Simulation summary

- orthorhombic Ag1 Sb1 Te1 in Pnma: r2SCANh calculated Eg^dir 0.21 eV, ρ 5.95 g/cm³, energy above the convex hull of competing phases 15 meV atom⁻¹
- tetragonal Al1 Cu1 Se4 Sn1 in I-4: hybrid DFT (HSE06) calculated Eg^dir 1.63 eV